Computed values

[PBEsol+DMFT] MnNi5Cu2 (I4/mmm, no. 139), external pressure of 4 GPa: largest long-lived d-shell local moment in the paramagnetic state = 3.216 μ_B, largest instantaneous d-shell moment m_inst = 3.449 μ_B
[r²SCAN+rVV10] Nb5Se2 (I4/mmm, no. 139), in the Nb5Te2 lattice: density of states within about 0.2 eV of the Fermi energy = 0.832 states/eV per atom